Computed values

ZrCl₂(0001) (R3m) grown on GaAs(100) (F4̄3m)
functional: r²SCAN+rVV10
work of separation: 0.25 J/m²
shortest distance across: 3.27 Å
interface dipole: -0.23 eV

La₂Zr₂O₇(110) (Fd3̄m) grown on Pd(110) (Fm3̄m)
functional: r²SCAN+rVV10
remark: an idealized interface; this method failed its lab check
inverse interface capacitance with frozen ions: 3.9 m²/F
added equivalent oxide thickness with frozen ions: 1.3 Å

junction between AlGaN (81.25% Al) and InGaN (18.75% In) on GaN(0001)
functional: HSE06 + SOC
electron barrier from the first layer into the second: -1.570 eV
theoretical first layer's gap: 4.669 eV
theoretical second layer's gap: 2.385 eV

Ni(110) (Fm3̄m) grown on Li₃N(101̄0) (P6/mmm)
functional: r²SCAN+rVV10
remark: this method failed a lab check: work of separation
work of separation: 2.01 J/m²

BeO(112̄0) (P6₃mc) grown on Ag₂O(110) (Pn3̄m)
functional: r²SCAN+rVV10
work of separation: 0.87 J/m²
shortest distance across: 1.64 Å
interface dipole: 0.62 eV

Ge(111) (Fd3̄m)/Sc₂O₂S(0001) (P6₃/mmc) junction
functional: r²SCAN+rVV10 with HSE06 band edges
valence offset (film less substrate): 2.03 eV
conduction offset (film less substrate): -0.54 eV

TiSi₂(111) (Fddd) grown on AlN(101̄0) (P6₃mc)
functional: r²SCAN+rVV10
shortest distance across: 1.80 Å
interface dipole: 1.06 eV

Lu₀.₇Ga₀.₃O₁.₀₉N₀.₂₇ in contact with Si
functional: dielectric-dependent PBE0
remark: a learned potential made the glass; this method failed its lab check
theoretical insulator gap: 4.192 eV

junction between InAsP (62.5% P) and InGaAs (81.25% In) on GaSb(001)
functional: HSE06 + SOC
electron barrier from the first layer into the second: -0.273 eV
hole barrier from the first layer into the second: -0.189 eV
theoretical first layer's gap: 0.684 eV
theoretical second layer's gap: 0.221 eV

Na(110) on top of NaF(001) (rock salt structure)
functional: r²SCAN+rVV10
remark: this method failed a lab check: a work of adhesion's change between two substrates
work of separation: 0.17 J/m²
work of adhesion (at most twice the metal's surface energy): 0.17 J/m²
contact angle: 111 degrees

junction between AlGaSb (6.25% Al) and In₀.₂₅Al₀.₃₁₂₅Ga₀.₄₃₇₅Sb on InAs(001)
functional: HSE06 + SOC
electron barrier from the first layer into the second: 0.194 eV
hole barrier from the first layer into the second: 0.011 eV
theoretical first layer's gap: 0.652 eV
theoretical second layer's gap: 0.856 eV

Nb₅Ge₃(211) (I4/mcm) grown on CaF₂(111) (Fm3̄m)
functional: r²SCAN+rVV10
shortest distance across: 2.11 Å
interface dipole: 1.12 eV

Ag on 6H-SiC(000-1)
functional: r²SCAN with HSE06 band edges
remark: this method failed its lab check
electron barrier: 0.93 eV
hole barrier: 1.97 eV
experiment: Ag on SiC (6H): Schottky barrier for electrons 1.5 eV (n-type, interface layer suspected, C-V), Schottky barrier for holes 1.15 eV (p-type, photoresponse)

amorphous SiO2/largely crystalline HfO2 with an oxide layer of 75% Na and 25% Mo
functional: r²SCAN with HSE06's opening
remark: a learned potential made the glass
theoretical slab gap: 3.611 eV

Ca₅Si₃/Si(001) interface, with P segregation
functional: r²SCAN with HSE06 band edges
remark: this method failed its lab check
electron barrier: 0.90 eV
hole barrier: 0.22 eV

junction between AlAsP (25% P) and GaAsP (43.75% P) on In₀.₁₂₅Ga₀.₈₇₅P(001)
functional: HSE06 + SOC
electron barrier from the first layer into the second: 0.554 eV
hole barrier from the first layer into the second: -0.470 eV
theoretical first layer's gap: 1.795 eV
theoretical second layer's gap: 1.879 eV